Computed values

| Crystal | Space group | System | Functional | Remark | Result |
|---|---|---|---|---|---|
| Ca<sub>3</sub>AlAs<sub>3</sub> | Pnma | - | a fit to the RPA's screening (on r2SCAN's bands) | - | screening parameter μ 1.20 Å⁻¹ |
| Ti<sub>2</sub>FeNi<sub>13</sub>Zn<sub>8</sub>Ga<sub>2</sub>Al<sub>4</sub> | Amm2 | - | r²SCAN | - | V/N 12.0 Å3/atom |
| HfGa2-type TiAl<sub>2</sub>(116) | - | - | the study of adsorption in HSE06+D4 (starting from r2SCAN's structures) | - | H* adsorption energy ΔE<sub>ads</sub> (hybrid DFT, HSE06+D4) -0.95 eV; N* adsorption energy ΔE<sub>ads</sub> (hybrid DFT, HSE06+D4) -2.24 eV; E<sub>ads</sub>(H) − E<sub>ads</sub>(N) (HSE06+D4) 1.29 eV |
| Sc2Ta2W3Re2 | I4/mmm | - | r2SCAN+rVV10 | - | net magnetic moment μ 0.00 μB/atom |
| GeTa<sub>2</sub>O<sub>6</sub>(100) | Cc | - | r²SCAN | may be polar | γ<sub>surf</sub> 1.18 J/m² |
| Rh3Bi14 | Fddd | - | r2SCAN+rVV10 | - | net magnetic moment μ 0.00 μB/atom |
| Pb<sub>4</sub>MgTi<sub>2</sub>WO<sub>12</sub> | Pmm2 | - | HSE | - | theoretical E<sub>g</sub> 3.30 eV |
| Li<sub>9</sub>Sr<sub>2</sub>Cu<sub>19</sub> | P-3m1 | - | r2SCAN+rVV10 | - | modulus of rigidity 24 GPa; elastic modulus (E) 59 GPa |
| LiInTe<sub>2</sub> | P-4m2 | - | r2SCAN+rVV10 | - | V/N 32.4 Å3/atom |
| K<sub>2</sub>Cu<sub>6</sub>P<sub>5</sub> | I4/mmm | - | r²SCAN | - | formation enthalpy -0.21 eV/atom |
| wurtzite-derived BeCN<sub>2</sub> | - | - | HSE | - | theoretical E<sub>g</sub> 6.92 eV |
| CdI2-type SiS2 | P-3m1 | (0001) surface | r2SCAN+rVV10 | - | ionization potential (IP) 6.76 eV |